First-principles data

Formula & Space group & Functional & Cell volume per atom [Å³ per atom] \\
\hline
monoclinic ordered Ta0.5Nb0.5VO5 & Pm, no. 6 & SevenNet-0 (machine-learned potential) & 13.5 \\
cubic TiGe & F-43m, no. 216 & RPBE & 25.9 \\